First-principles data

HSE06 hybrid DFT predicts that TaZn7 (Fm-3m) (remark: doubtful: it includes the strain energy of another functional's geometry) has a heat of formation of 0.00 eV per atom.
SCAN+rVV10 gives SnC (P-4m2) an electronic density of states near the Fermi level (within about 0.2 eV) of 0.312 states/eV per atom.
r2SCAN meta-GGA predicts that Bi8O8Te3S (P4/mmm) (strained +4.5% in shear between [110] and [001]) (remark: doubtful: the gap is so narrow that the bands may be crossed or inverted) has a calculated lowest direct bandgap of 1.069 eV.
OFR2 predicts that Pt2AuSn4 (R-3m) has an electronic density of states near the Fermi level (within about 0.2 eV) of 0.319 states/eV per atom.
r2SCAN meta-GGA gives ordered Mg0.25Cd0.75Se (C2/m) (+2% uniaxial strain parallel to [100]) a calculated lowest direct bandgap of 0.519 eV.
DFT-LDA gives La2Pt3Hg3 (Amm2) an electronic density of states near the Fermi level (within about 0.2 eV) of 0.516 states/eV per atom.
GGA-PBEsol predicts that CaLaPTe (R3m) has a mh* (harmonic average over directions) of 0.365 m₀, a G_VRH of 32.66 GPa, an isotropic Young's modulus in the Voigt–Reuss–Hill (VRH) scheme of 81.73 GPa, an elastic stiffness coefficient c11 of 99.27 GPa and an elastic stiffness coefficient c12 of 30.47 GPa.
r²SCAN+rVV10 gives MgGeSe2 (P4/mmm) a volume per atom of 21.1 Å^3/atom.
r2SCAN meta-GGA gives Nb4ReMo (Cmmm) (at a pressure of 6 GPa) a lattice constant a of 4.515 angstrom, a b-axis lattice constant of 9.698 angstrom, a unit-cell edge length c of 4.519 angstrom, a volumetric mass density of 10.97 g/cm^3, a mean nearest-neighbor separation of 2.746 angstrom and a smallest first-neighbour distance of molybdenum of 2.744 angstrom.
PET-OMAD-S (machine-learned potential) gives In5BAs6 (Pm) a lowest zone-center optical phonon frequency (negative if imaginary) of 33.63 cm^-1.
CAM-B3LYP predicts that C6H16ClN (P31c) (at a pressure of 1.5 GPa) has a calculated lowest direct bandgap of 10.84 eV.
GGA-PBEsol predicts that VFe3PtNi (Pmm2) (at a pressure of 2.5 GPa) (remark: doubtful) has a volume per atom of 11.8 Å^3/atom.